optB88-vdW gives HfNb₂Zr₃GeSi₂ (Amm2, no. 38) (remark: doubtful: it includes the strain energy of another functional's geometry) a ΔH_mix relative to Hf₃Zr₃GeSi₂ (P-62m) and Nb₃Zr₃GeSi₂ (P-62m) of -8.059 meV per atom. r²SCAN gives Hf₂NbZr₃GeSi₂ (Amm2, no. 38) (remark: doubtful: the cell and its end members may not have kept one structure) a ΔH_mix relative to Hf₃Zr₃GeSi₂ (P-62m) and Nb₃Zr₃GeSi₂ (P-62m) of -12.22 meV per atom.